DFT results

The band of the less bonded N-H stretch of hydrogen-bonded NH2 bonded to Ga (3 modes per cell) on GaN(0001) slab with its topmost Ga atoms present as 75% Ga–NH2 and 25% Ga–NH3 (1.0 nm² surface cell) was studied in rev-vdW-DF2 (remark: the slab has an unscreened polarization field), where its mean bond distance of the stretching bonds equals 1.027 Å.
Within transition-state theory on rev-vdW-DF2//r2SCAN+rVV10, the reaction CH3O3S* + H2 → MeSO3H + H* at a full inhibitor layer of methanesulfonic acid (bound by MeSO3H + OH* → CH3SO3* + H2O; 3.4 per nm²) on amorphous SiO2 with 4.1 OH per nm² (1.45 nm² cell, gas at 10 Pa) (remark: r2SCAN+rVV10 missed its lab check on layers' densities and losses; one patch of a glass that a learned potential made; the loss may only thin the layer; the slab has a lower form) is found to have a log10 of the net rate per site in s⁻¹ at 150 °C, ignoring competing reactions of -18.0, a log10 of the net rate per site in s⁻¹ at 250 °C, ignoring competing reactions of -14.1, a log10 of the net rate per site in s⁻¹ at 350 °C, ignoring competing reactions of -11.5 and a log10 of the net rate per site in s⁻¹ at 450 °C, ignoring competing reactions of -9.6.